Simulation summary

orthorhombic Mg2Pd5Sn (201) (Pbam)
functional: r²SCAN
γ_surf: 1.3 J m⁻²